Simulation summary

the reaction Cu(P(CH3)3)(Cp)* → Cu(Cp)* + P(CH3)3* on Al-terminated θ-CuAl2(001) precovered with 2.7 CH3CH(CH2)CH3 per nm², 1.83 nm² cell; rev-vdW-DF2 (remark: the surface itself rearranges; the layer rearranges into a higher form than its reference, and a lower one may exist; the search may have missed a lower arrangement of the layer); Cu-P bond length in the transition state (breaking bond): 2.84 Å; TS imaginary mode frequency with a frozen slab (absolute value): 47 1/cm; net Bader charge of the adsorbate at the transition state: -2.21 e; ZPE correction to the forward barrier: -0.02 eV